DFT results

[r2SCAN+U] CuCr2O7 (C2/c): ρ = 3.03 g/cm³, decomposition energy ΔE_d (compound minus competing phases) = 10 meV per atom
[GGA-PBE] lead iodide (PbI2) (Cmmm): ρ = 5.37 g/cm³, decomposition energy ΔE_d (compound minus competing phases) = 115 meV per atom, atomisation energy per atom = 2.41 eV/atom [experimental value: PbI2 (P-3m1): cohesive energy = 1.97 eV per atom; PbI2 (hexagonal, P-3m1): density = 6.18 g/cm³]